Calculated properties

Calculations on SnSi₂O₆ in C2 (-0.75% (001) biaxial strain) with PBEsol yield a longest Si–neighbour distance in the first coordination sphere of 1.639 angstrom and a strain along the (001) plane normal of 0.316 %.